formula & symmetry & theory & net moment [μB per atom] \\
\hline
WB2S4 & P3m1 & r2SCAN+rVV10 & 0.00 \\
SrAg4Au & P-6m2 & r2SCAN & 0.00 \\
Ni5CoS4 & C2 & PBEsol & 0.00 \\
KHI2 & C2/m & r2SCANh & 0.00 \\
Na2Ge3P3 & C2/m & r2SCANh & 0.00 \\
TcIrSi3 & P-4c2 & r2SCAN & 0.00 \\
Ni3Be2Si2 & R-3m & r2SCAN & 0.00 \\
NaNb3O5F6 & P6_322 & r2SCANh & 0.00 \\